* Nb₄Fe₄BeAl₁₅ (space group P-4m2): r²SCAN density ρ 4.81 g/cm3, E_compound − E_competing phases 38 meV per atom, energy of cohesion 4.61 eV per atom, density of states at the Fermi energy 0.18 per eV per atom
* Cu₂O₃ (space group R-3c): r²SCAN density ρ 6.20 g/cm3, energy of cohesion 3.82 eV per atom
* Ti₂Nb₃C (space group C2/m): r²SCAN density ρ 6.83 g/cm3, E_compound − E_competing phases 42 meV per atom, energy of cohesion 6.38 eV per atom, density of states at the Fermi energy 0.97 per eV per atom
* PbBi2MgO8 (space group P-1): r²SCAN density ρ 8.13 g/cm3, E_compound − E_competing phases 36 meV per atom